r2SCAN+rVV10 predicts that the band of the O-H stretch of weakly hydrogen-bonded OH bonded to Hf and Si (one mode per cell) at the reacting site after the step Ga-O-H* + HfCl4 → Ga-O-HfCl3* + HCl (earlier: GaMe3 binds at O-H and loses Me as CH4, then H2O replaces the grafted group's Me with OH, releasing CH4 (twice)) on α-cristobalite SiO2(101) with 4.9 single silanols per nm² (1.6 nm² cell) (remark: such values missed their lab check in r2SCAN+rVV10; the product may have lower forms) has a harmonic frequency of 3530 cm⁻¹ and a harmonic frequency with H replaced by D of 2570 cm⁻¹.
r2SCAN+rVV10 predicts that the band of the torsion of CH3 bonded to N (mixed with the skeletal bend at N bonded to two C and Hf; the 2nd highest in wavenumber of 3 such; one mode per cell) at the reacting site after the step SiMe2(NMe2)2 → SiMe2(NMe2)* + NMe2* on clean monoclinic HfO2(-111) surface (1.3 nm² cell) (remark: such values missed their lab check in r2SCAN+rVV10; the product may have lower forms) has a harmonic frequency of 339 cm⁻¹ and a harmonic frequency with H replaced by D of 291 cm⁻¹.
rev-vdW-DF2 predicts that the band of the symmetric N-H stretch of hydrogen-bonded NH2 bonded to Hf and Si (one mode per cell) at the reacting site before the step N-HfCl3* + N2H4 → N-HfCl2(NHNH2)* + HCl (earlier: HfCl4 binds at N-H and loses Cl as HCl) on NH2/NH-terminated β-Si3N4(0001) (6.0 NH2 nm⁻², 6.0 NH nm⁻²) (1.5 nm² cell) (remark: such values missed their lab check in r2SCAN+rVV10) has a harmonic frequency of 3267 cm⁻¹.
RPBE at r2SCAN's lattice gives a N–Si defect pair (N_P–Si_Ga) in zincblende GaP (charge 0, C3v symmetry, local vibrational mode: the highest of 2, shared by the defect's N and Si) a harmonic vibrational frequency (64-site supercell, single k-point) of 559 cm⁻¹.
HSE06 at r2SCAN's lattice predicts that a Be–P defect pair (Be_Ga–P_N) in wurtzite GaN (charge 0, Cs symmetry, local vibrational mode: the highest of 6, mainly a stretch of P-Be, in a phonon gap) (remark: its lab check passed, but had no case like this) has a harmonic vibrational frequency of 521 cm⁻¹.
r2SCAN+rVV10 predicts that the band of the Hf-O stretch of O bonded to Hf and In (mixed with the In-O stretch of O bonded to Hf and In; one mode per cell) at the reacting site after the step O-H* + O-HfCl3* → (O)2HfCl2* + HCl (earlier: HfCl4 binds at O-H and loses Cl as HCl) on amorphous InGaZnO4 with 6.9 OH per nm² (1.2 nm² cell) (remark: such values missed their lab check in r2SCAN+rVV10; one small patch, and a learned potential made the glass; the product may have lower forms) has a harmonic frequency of 870 cm⁻¹ and a harmonic frequency with H replaced by D of 870 cm⁻¹.
GGA-PBEsol gives the band of the symmetric Si-Cl stretch of Cl bonded to Si (mixed with the Ge-Si stretch of Si bonded to three Cl and Ge; one mode per cell) at the reacting site after the step SiCl2(g) + Cl* → SiCl3* (at a surface Ge atom next to Ge) on chlorine-terminated Si(001) 2×1 surface (2.4 nm² cell) (remark: the product may have lower forms) a harmonic frequency of 498 cm⁻¹.
rev-vdW-DF2 predicts that the band of the wag of CH2 bonded to C and Ir (mixed with the rock of CH3 bonded to C; one mode per cell) at the reacting site before the step Et* + H* → C2H6 (earlier: C2H6 dissociates at a bond to H) on uncovered (111) face of iridium (1.0 nm² cell) (remark: such values missed their lab check in r2SCAN+rVV10) has a harmonic frequency of 1125 cm⁻¹.
HSE06 at r2SCAN's lattice predicts that a N–Si defect pair (N_As–Si_As) in zincblende GaAs (charge -1, Cs symmetry, local vibrational mode: the 3rd highest of 6) has a harmonic vibrational frequency (64-site supercell, single k-point) of 436 cm⁻¹.
RPBE at r2SCAN's lattice gives an Ag–Li defect pair (Ag_Zn–Li_i) in wurtzite ZnO (P63mc, No. 186) (charge +1, Cs symmetry, local vibrational mode: the highest of 5) (remark: its lab check passed, but had no case like this) a harmonic vibrational frequency of 684 cm⁻¹.
GGA-PBEsol gives the band of the symmetric N-C stretch of CH3 bonded to N (mixed with the bend of OH bonded to two Al; rock of CH3 bonded to N; one mode per cell) at the reacting site after the step O-H* + SiMe2(NMe2)2 → O-SiMe2(NMe2)* + HNMe2 on hydroxyl-terminated α-Al2O3(0001) (15.3 μ-OH/nm²) (1.4 nm² cell) (remark: such values missed their lab check in r2SCAN+rVV10; the product may have lower forms) a harmonic frequency of 973 cm⁻¹.
rev-vdW-DF2 gives the band of the O-H stretch of weakly hydrogen-bonded OH bonded to two Zr (2 modes per cell) at the reacting site after the step O-H* + HfCl4 → O-HfCl3* + HCl on hydroxylated (001) surface of monoclinic ZrO2 with 7.5 bridging OH groups per nm² (1.1 nm² cell) (remark: such values missed their lab check in r2SCAN+rVV10; the product may have lower forms) a harmonic freq. (intensity-weighted avg.) of 3601 cm⁻¹.
GGA-PBEsol gives the band of the C-H stretch of CH bonded to three C (5 modes per cell) at the reacting site before the step C-H* + Hf(NMe2)4 → C-Hf(NMe2)3* + HNMe2 on (111)-oriented diamond with hydrogen termination (one H per topmost C) (0.9 nm² cell) a harmonic freq. (intensity-weighted avg.) of 2866 cm⁻¹.
rev-vdW-DF2 predicts that the band of the C-C stretch of CH bonded to two C and Ru (mixed with the bend of CH bonded to two C and Ru; the 5th highest in wavenumber of 5 such; one mode per cell) at the reacting site after the step RuCp2 → Ru(C5H5)* + C5H5* on uncovered (0001) face of ruthenium (1.0 nm² cell) (remark: such values missed their lab check in r2SCAN+rVV10; the product may have lower forms) has a harmonic frequency of 913 cm⁻¹.
r²SCAN gives a C–C defect pair (C_P–C_P) in zincblende InP (charge +2, Cs symmetry, local vibrational mode: the 4th highest of 5, in a phonon gap) (remark: its lab check passed, but had no case like this) a harmonic vibrational frequency of 213 cm⁻¹ and a harmonic LVM frequency ω of the doubly ¹³C-labeled defect (both ¹²C replaced) of 206 cm⁻¹.
RPBE at r2SCAN's lattice predicts that a Mg–H defect pair (Mg_Ti–H_i) in anatase TiO2 (charge -1, C1 but nearly Cs symmetry, local vibrational mode: the 2nd highest of 2, a bend or wag of H across its bond to O) has a harmonic vibrational frequency of 934 cm⁻¹.
GGA-PBEsol predicts that the band of the Zn-S stretch of SH bonded to Hf and Zn (mixed with the antisymmetric Hf-Cl stretch of Cl bonded to Hf; 2 modes per cell) at the reacting site after the step S-H* + HfCl4 → S-HfCl3* + HCl on zinc-blende ZnS(110), with one H2S for each top Zn, a third of them split into SH and H (1.2 nm² cell) (remark: the product may have lower forms) has a harmonic freq. (intensity-weighted avg.) of 316 cm⁻¹.
HSE06 at r2SCAN's lattice predicts that a Ge–O defect pair (Ge_La–O_i) in hexagonal La2O3 (P-3m1, No. 164) (charge -1, C1 but nearly Cs symmetry, local vibrational mode: the highest of 5, mainly a stretch of Ge-O) (remark: its lab check passed, but had no case like this; the structure may be metastable in r2SCAN; the structure changed as it relaxed) has a harmonic vibrational frequency of 786 cm⁻¹.
GGA-PBEsol gives the band of the rock of NH2 bonded to Al (mixed with the Al-N stretch of NH2 bonded to Al; 4 modes per cell) at the reacting site after the step N-H* + N-Hf(NH2)3* → (N)2Hf(NH2)2* + NH3 (earlier: HfCl4 binds at N-H and loses Cl as HCl, then NH3 replaces the grafted group's Cl with NH2, releasing HCl (three times)) on saturated AlN(10-10) with one Al–NH2 bond per topmost Al and one N–H bond per topmost N (0.9 nm² cell) (remark: the product may have lower forms) a harmonic freq. (intensity-weighted avg.) of 714 cm⁻¹.
PBEsol at r2SCAN's lattice gives a vacancy–H defect pair (V_Cd–H_i) in zincblende CdTe (F-43m, No. 216) (charge -1, C3v symmetry, local vibrational mode: the highest of 2, mainly a stretch of Te-H) a harmonic vibrational frequency (64-site supercell, single k-point) of 1947 cm⁻¹.
HSE gives substitutional N on the Se site in 2H-WSe2 (2H polytype, at the measured lattice, charge 0, C3v symmetry, local vibrational mode: the 2nd highest of 3, 2-fold degenerate) a harmonic vibrational frequency of 582 cm⁻¹.
rev-vdW-DF2 gives the band of the symmetric N-C stretch of CH3 bonded to N (one mode per cell) at the reacting site after the step SiMe3(NMe2) → SiMe3* + NMe2* on uncovered (110) face of tungsten (1.1 nm² cell) (remark: such values missed their lab check in r2SCAN+rVV10; the product may have lower forms) a harmonic frequency of 891 cm⁻¹.
r²SCAN predicts that a Sr–H defect pair (Sr_La–H_i) in rhombohedral LaAlO3 (R-3c, No. 167) (charge 0, C1 symmetry, local vibrational mode: the highest of 3, mainly a stretch of O-H) (remark: rough, as the stretch pulls hard on its neighbours) has a harmonic vibrational frequency of 3270 cm⁻¹, a harmonic wavenumber with deuterium substituted for the hydrogen atom of the defect of 2384 cm⁻¹ and a ¹⁸O-labelled mode wavenumber in the harmonic approximation (label replacing one ¹⁶O at 0.98 Å from the H of the defect) of 3259 cm⁻¹.
GGA-PBEsol predicts that Cl on S's site next to interstitial H in 2H-MoS2 (P63/mmc) (2H polytype, at the measured lattice, charge -1, Cs symmetry, local vibrational mode: the 2nd highest of 4) has a harmonic vibrational frequency (72-site supercell, single k-point) of 1176 cm⁻¹.